When scheelite-type calcium wolframate (+4.5% shear, axes [110] and [001]) is calculated with PBEsol, the onset of strong absorption (10 per μm) is 4.415 eV, the reflectance at 589 nm is 15.11 %, the refractive index at 589 nm is 2.272, the extinction coefficient at 589 nm is 0.000, the refractive index at 193 nm is 2.247 and the extinction coefficient at 193 nm is 0.922. When unstrained CaWO4 (scheelite, I41/a) is measured, the refractive index is 1.92 (at 589 nm, mean index).
When Ba3Lu2O6 (I4/mmm) is calculated with HSE06, the onset of strong absorption (10 per μm) is 5.245 eV, the reflectance at 589 nm is 10.64 %, the refractive index at 589 nm is 1.968, the extinction coefficient at 589 nm is 0.000, the refractive index at 193 nm is 2.521 and the extinction coefficient at 193 nm is 0.401.
We ran GW (G0W0@r²SCAN) on Al2F3 (C2/m) (constrained to the In2F3 lattice) and found that its onset of strong absorption (10 per μm) is 1.994 eV, its reflectance at 589 nm is 45.12 %, its refractive index at 589 nm is 4.456, its extinction coefficient at 589 nm is 1.647, its refractive index at 193 nm is 1.370 and its extinction coefficient at 193 nm is 0.571.
When Fr4CuBr3 (Cmmm) is calculated with HSE06, the onset of strong absorption (10 per μm) is 2.826 eV, the reflectance at 589 nm is 9.359 %, the refractive index at 589 nm is 1.882, the extinction coefficient at 589 nm is 0.000, the refractive index at 193 nm is 1.633 and the extinction coefficient at 193 nm is 0.292.
When Sb2S3 (diantimony trisulfide) (R-3c) is calculated with mBJ, the onset of strong absorption (10 per μm) is 2.261 eV, the reflectance at 589 nm is 33.35 %, the refractive index at 589 nm is 3.724, the extinction coefficient at 589 nm is 0.186, the refractive index at 193 nm is 1.161 and the extinction coefficient at 193 nm is 1.584. Experimentally, Sb2S3 (amorphous) has a refractive index of 2.943 (at 800 nm, ellipsometry).
When NaLi2AcP2 (P-3m1) (uniaxial [0001] strain of +0.8%) is calculated with r2SCAN, the onset of strong absorption (10 per μm) is 1.815 eV, the reflectance at 589 nm is 32.00 %, the refractive index at 589 nm is 3.439, the extinction coefficient at 589 nm is 0.726, the refractive index at 193 nm is 1.368 and the extinction coefficient at 193 nm is 2.443.
When Cu2ZnGeS4 (Ama2) (-2% biaxial strain in the (001) plane) is calculated with HSE06 (remark: doubtful: the cell may not be fully relaxed), the onset of strong absorption (10 per μm) is 2.924 eV, the reflectance at 589 nm is 21.51 %, the refractive index at 589 nm is 2.725, the extinction coefficient at 589 nm is 0.100, the refractive index at 193 nm is 2.574 and the extinction coefficient at 193 nm is 1.281. In the lab, unstrained Cu2ZnGeS4 (phase not stated) shows a refractive index of 2.65 (at 886 nm, at photon energy 1.4 eV).
When Ag2HgSiS4 (Pmn2_1) is calculated with HSE06, the onset of strong absorption (10 per μm) is 3.233 eV, the reflectance at 589 nm is 19.51 %, the refractive index at 589 nm is 2.581, the extinction coefficient at 589 nm is 0.056, the refractive index at 193 nm is 2.421 and the extinction coefficient at 193 nm is 1.198.
We ran r²SCANh on Sn3HfS3Se5 (P3m1) and found that its onset of strong absorption (10 per μm) is 2.567 eV, its reflectance at 589 nm is 28.61 %, its refractive index at 589 nm is 3.299, its extinction coefficient at 589 nm is 0.051, its refractive index at 193 nm is 2.524 and its extinction coefficient at 193 nm is 2.188.
We ran r2SCAN on chalcopyrite silver gallium disulfide (+3.6% biaxial strain in (100), no Poisson relaxation) and found that its onset of strong absorption (10 per μm) is 2.747 eV, its reflectance at 589 nm is 22.19 %, its refractive index at 589 nm is 2.767, its extinction coefficient at 589 nm is 0.189, its refractive index at 193 nm is 2.464 and its extinction coefficient at 193 nm is 1.486. In experiments on unstrained AgGaS2 (chalcopyrite, I-42d), the refractive index is 2.4 (mid-infrared).
We ran TPSS on CsKCa2Sb2 (P4mm) and found that its onset of strong absorption (10 per μm) is 2.118 eV, its reflectance at 589 nm is 31.75 %, its refractive index at 589 nm is 3.520, its extinction coefficient at 589 nm is 0.448, its refractive index at 193 nm is 0.891 and its extinction coefficient at 193 nm is 1.106.
We ran r2SCAN on BiSbSi2O7 (C2) and found that its onset of strong absorption (10 per μm) is 4.288 eV, its reflectance at 589 nm is 12.40 %, its refractive index at 589 nm is 2.087, its extinction coefficient at 589 nm is 0.000, its refractive index at 193 nm is 2.113 and its extinction coefficient at 193 nm is 1.197.
We ran HSEsol on BaAgAlF6 (P312) (at 6 GPa) and found that its onset of strong absorption (10 per μm) is 8.416 eV, its reflectance at 589 nm is 3.623 %, its refractive index at 589 nm is 1.470, its extinction coefficient at 589 nm is 0.000, its refractive index at 193 nm is 1.578 and its extinction coefficient at 193 nm is 0.016.
When CuSbS2 (copper antimony disulphide) (Pnma) (at 3 GPa) is calculated with GW (G0W0@PBEsol), the onset of strong absorption (10 per μm) is 2.002 eV, the reflectance at 589 nm is 43.24 %, the refractive index at 589 nm is 4.728, the extinction coefficient at 589 nm is 0.715, the refractive index at 193 nm is 1.948 and the extinction coefficient at 193 nm is 2.150.
When Ag2MnTeO6 (R3) is calculated with mBEEF, the onset of strong absorption (10 per μm) is 2.009 eV, the reflectance at 589 nm is 27.51 %, the refractive index at 589 nm is 3.064, the extinction coefficient at 589 nm is 0.625, the refractive index at 193 nm is 1.626 and the extinction coefficient at 193 nm is 0.829.
When LuScCu2O2Se2 (P4mm) is calculated with r2SCAN, the onset of strong absorption (10 per μm) is 2.290 eV, the reflectance at 589 nm is 29.62 %, the refractive index at 589 nm is 3.378, the refractive index at 193 nm is 2.435 and the extinction coefficient at 193 nm is 2.105.
When Cs2RbSbF6 (Fm-3m) is calculated with r2SCAN, the onset of strong absorption (10 per μm) is 4.462 eV, the reflectance at 589 nm is 5.732 %, the refractive index at 589 nm is 1.629, the extinction coefficient at 589 nm is 0.000, the refractive index at 193 nm is 1.494 and the extinction coefficient at 193 nm is 0.013.
We ran HSE06 on Cu2ZnSiTe4 (P1) and found that its onset of strong absorption (10 per μm) is 1.852 eV, its reflectance at 589 nm is 33.47 %, its refractive index at 589 nm is 3.570, its extinction coefficient at 589 nm is 0.761, its refractive index at 193 nm is 1.966 and its extinction coefficient at 193 nm is 2.251.
When LiTiPtGa (F-43m) is calculated with TPSS, the onset of strong absorption (10 per μm) is 1.554 eV, the reflectance at 589 nm is 66.52 %, the refractive index at 589 nm is 4.039, the extinction coefficient at 589 nm is 4.782, the refractive index at 193 nm is 0.983 and the extinction coefficient at 193 nm is 2.358.
When Al4As3Sb (P-4m2) is calculated with DD-PBE0, the onset of strong absorption (10 per μm) is 3.027 eV, the reflectance at 589 nm is 29.21 %, the refractive index at 589 nm is 3.351, the extinction coefficient at 589 nm is 0.039, the refractive index at 193 nm is 1.280 and the extinction coefficient at 193 nm is 2.702.
When KTlBa2Br6 (R3) is calculated with r2SCAN, the onset of strong absorption (10 per μm) is 4.911 eV, the reflectance at 589 nm is 8.152 %, the refractive index at 589 nm is 1.799, the extinction coefficient at 589 nm is 0.000, the refractive index at 193 nm is 1.988 and the extinction coefficient at 193 nm is 1.061.
We ran PBEsol on AuRhGeS4 (Imma) and found that its onset of strong absorption (10 per μm) is 1.218 eV, its reflectance at 589 nm is 44.13 %, its refractive index at 589 nm is 4.194, its extinction coefficient at 589 nm is 1.747, its refractive index at 193 nm is 1.985 and its extinction coefficient at 193 nm is 1.879.
When CuAlTiSe4 (I-4) is calculated with HSE06, the onset of strong absorption (10 per μm) is 2.458 eV, the reflectance at 589 nm is 27.03 %, the refractive index at 589 nm is 3.166, the extinction coefficient at 589 nm is 0.001, the refractive index at 193 nm is 2.228 and the extinction coefficient at 193 nm is 1.571.
When Cu3AgZn2Si2Te8 (C2) is calculated with HSE06, the onset of strong absorption (10 per μm) is 1.867 eV, the reflectance at 589 nm is 31.94 %, the refractive index at 589 nm is 3.429, the extinction coefficient at 589 nm is 0.734, the refractive index at 193 nm is 2.002 and the extinction coefficient at 193 nm is 2.265.